Simulation summary

1. corundum (aluminum(III) oxide), point defect Fe_i, M_tot = 1 μ_B at q = +3, M_tot = 0 μ_B at q = +2: DFT-HSE06 (remark: the spin is unsure) (+2/+3) charge transition level above the VBM 1.95 eV, (+2/+3) charge transition level below the CBM 6.17 eV